Simulation summary

Q: What does r2SCAN+rVV10 give for a free-standing (100) film of 8 cation layers cut from rock salt (Fm-3m) MgO (2×2 cell, with 2 × (O replaced by NH) on each face per 35 Å² cell) (remark: not checked against measurements)?
A: The average M–NH bond length for surface NH coordinated to 5 cations is 2.16 Å, the Bader group charge averaged over surface NH species with 5-fold cation coordination is -1.62 e, the mean bond distance from surface O to its 5 nearest-neighbor cations is 2.08 Å and the average Bader charge on surface O atoms bonded to 5 cations is -1.68 e.